{"formula": "C", "sg": "No. 227", "case": "vanadium at a substitutional site, M_tot = 0 μ_B at q = +1, M_tot = 1 μ_B at q = 0", "xc": "DD-r²SCAN", "mass-weighted displacement ΔQ between charge states +1 and 0 [amu^½ Å]": 4.00, "maximum atomic displacement between charge states +1 and 0 [Å]": 0.52}
{"formula": "θ-Al2O3", "case": "H interstitial, M_tot = 1 μ_B at q = 0, M_tot = 0 μ_B at q = -1", "xc": "r2SCAN", "remark": "one charge is never the lowest (negative U)", "mass-weighted displacement ΔQ between charge states 0 and -1 [amu^½ Å]": 1.67, "maximum atomic displacement between charge states 0 and -1 [Å]": 0.36}